Simulation summary

Mo₅P₄ (space group #87)
functional: GGA-PBE
calculated density: 7.06 g/cm³
E_compound − E_competing phases: 58 meV atom⁻¹
cohesive energy of the solid: 5.61 eV atom⁻¹
electronic density of states at the Fermi level N(EF): 0.40 per eV per atom

K₂CuCl₃F (space group #38)
functional: r²SCAN+rVV10
calculated density: 2.59 g/cm³
E_compound − E_competing phases: 52 meV atom⁻¹
cohesive energy of the solid: 3.41 eV atom⁻¹

YNi₃Mn₄O₁₂ (space group #204)
functional: r²SCAN
calculated density: 5.90 g/cm³
cohesive energy of the solid: 5.23 eV atom⁻¹
electronic density of states at the Fermi level N(EF): 0.13 per eV per atom

VRu2Be (space group Fm-3m)
functional: r²SCAN
calculated density: 8.98 g/cm³
E_compound − E_competing phases: 7 meV atom⁻¹
cohesive energy of the solid: 5.67 eV atom⁻¹
electronic density of states at the Fermi level N(EF): 0.77 per eV per atom